With ωB97M-V/SMD//B3LYP-D4, we obtain for hydrolysis of the Sn–O bond in the SnO2 cluster model Sn(OH)2F-OSn(OH)3 by H2O in aqueous solution (hydrolysis in pure water, 3 additional explicit water molecules) (remark: this method missed its lab check; includes the metal's uptake of water; the metal may hold too few waters; forms with a further bridge, which can be much lower, were left out) an electronic energy of the reactant complex relative to the isolated reactants of -179.0 kJ mol⁻¹, a ZPE-uncorrected electronic energy of the Sn–O scission saddle point relative to the separated-reactant limit of -133.4 kJ mol⁻¹ and an electronic energy of the exit-channel complex relative to the separated-reactant asymptote of -145.8 kJ mol⁻¹.
With binary-encounter-Bethe (BEB) theory on Hartree-Fock orbitals with an ωB97M-V threshold, we obtain for gaseous Ag(O2CH) (name: (formato)silver) (remark: not checked against measurements; Hartree-Fock's electronic state may differ from DFT's) a k_ion (Maxwellian electrons, k_BT = 2 eV) of 2.2e-16 m³/s, a k_ion (Maxwellian electrons, k_BT = 3 eV) of 1.7e-15 m³/s, a k_ion (Maxwellian electrons, k_BT = 5 eV) of 1.1e-14 m³/s and a k_ion (Maxwellian electrons, k_BT = 10 eV) of 6.1e-14 m³/s.
With RPBE//rev-vdW-DF2, we obtain for the reaction Ru(PhEt)(chd)* → Ru(cyclo[CH2CHCHCHCHCH])(PhEt)* + H* on Ru(0001) precovered with 3.8 NH per nm² (1.59 nm² cell, PhEt: ethylbenzene, chd: 1,3-cyclohexadiene) a change in apparent activation energy relative to the clean surface, both measured from the gas phase of 0.81 eV.
Calculations on Sn(tBu)(NMe2)3 adsorbed on α-cristobalite SiO2(101) with 4.9 single silanols per nm² (coverage 0.61 per nm², intact) with r²SCAN+rVV10 yield a net Bader charge of the adsorbate of 0.18 e and a VL shift upon adsorption of -0.83 eV.